hexagonal barium magnesium indium oxide BaMg2In6O12 in P-6, No. 174 was studied in the study of doping limits (r2SCAN, against HSE06's band edges), where its n-type Fermi-level pinning position below the conduction band edge equals 2.00 eV and its p-type Fermi level limit above Ev equals 2.46 eV.
triclinic strontium metasilicate in P-1, No. 2 was studied in the study of doping limits (r2SCAN, against HSE06's band edges), where its n-type Fermi-level pinning position below the conduction band edge equals 0.64 eV and its p-type Fermi level limit above Ev equals 0.47 eV.
monoclinic CaHo2Te2Se2 in P2/m, No. 10 was studied in the study of doping limits (r2SCAN+rVV10, against HSE06's band edges), where its n-type Fermi-level pinning position below the conduction band edge equals -0.36 eV and its p-type Fermi level limit above Ev equals 0.74 eV.
Within the study of doping limits (r2SCAN, against HSE06's band edges), B-tantala in C2/c, No. 15 is found to have an n-type Fermi-level pinning position below the conduction band edge of -0.47 eV and a p-type Fermi level limit above Ev of 1.74 eV.
orthorhombic calcium gallium arsenide Ca5Ga2As6 in Pbam, No. 55 was studied in the study of doping limits (r2SCAN, against HSE06's band edges), where its n-type Fermi-level pinning position below the conduction band edge equals -0.337 eV and its p-type Fermi level limit above Ev equals -0.65 eV.
Within the study of doping limits (r2SCAN, against HSE06's band edges), tetragonal gallium aluminum phosphide Ga2AlP3 in I-4m2, No. 119 is found to have an n-type Fermi-level pinning position below the conduction band edge of -0.32 eV and a p-type Fermi level limit above Ev of -0.33 eV.
Within the study of doping limits (r2SCAN+rVV10, against HSE06's band edges), monoclinic Be2Ge2AsP3 in C2, No. 5 is found to have an n-type Fermi-level pinning position below the conduction band edge of 0.07 eV and a p-type Fermi level limit above Ev of -0.26 eV.
Within the study of doping limits (r2SCAN, against HSE06's band edges), orthorhombic lithium aluminum disulfide in Pna21, No. 33 is found to have an n-type Fermi-level pinning position below the conduction band edge of 1.12 eV, a p-type Fermi level limit above Ev of 0.94 eV and a larger of the doping-limit offsets EC − E_lim(n) and E_lim(p) − EV of 1.12 eV.
Within the study of doping limits (r2SCAN, against HSE06's band edges), cubic samarium magnesium selenide Sm2MgSe4 in Fd-3m, No. 227 is found to have an n-type Fermi-level pinning position below the conduction band edge of -0.80 eV, a p-type Fermi level limit above Ev of 0.57 eV and a minimum of the electron and hole doping limits of -0.80 eV.
Within the study of doping limits (r2SCAN, against HSE06's band edges), Li6Nb2O7 in P-1 is found to have an n-type Fermi-level pinning position below the conduction band edge of 0.57 eV and a p-type Fermi level limit above Ev of 0.73 eV.
Within the study of doping limits (r2SCAN, against HSE06's band edges), Pb3TiO5 in P21 is found to have an n-type Fermi-level pinning position below the conduction band edge of 0.91 eV.
monoclinic mercury zinc selenide Hg2ZnSe3 in Cc, No. 9 was studied in the study of doping limits (r2SCAN+rVV10, against HSE06's band edges), where its n-type Fermi-level pinning position below the conduction band edge equals -0.61 eV and its p-type Fermi level limit above Ev equals -0.15 eV.
Within the study of doping limits (r2SCAN, against HSE06's band edges), monoclinic rubidium sodium titanium oxide RbNaTiO3 in C2/c, No. 15 is found to have an n-type Fermi-level pinning position below the conduction band edge of 0.12 eV.
Within the study of doping limits (r2SCAN+rVV10, against HSE06's band edges), trigonal Sn2As2Te5 in P-3m1, No. 164 is found to have an n-type Fermi-level pinning position below the conduction band edge of 0.58 eV and a p-type Fermi level limit above Ev of -0.30 eV.
Within the study of doping limits (r2SCAN+rVV10, against HSE06's band edges), rhombohedral Sb2Se2S in R-3m, No. 166 is found to have an n-type Fermi-level pinning position below the conduction band edge of 0.02 eV, a p-type Fermi level limit above Ev of -0.42 eV and a larger of the doping-limit offsets EC − E_lim(n) and E_lim(p) − EV of 0.02 eV.
Within the study of doping limits (r2SCAN+rVV10, against HSE06's band edges), chalcopyrite AgGaS2 in I-42d is found to have an n-type Fermi-level pinning position below the conduction band edge of 0.72 eV and a p-type Fermi level limit above Ev of -0.14 eV.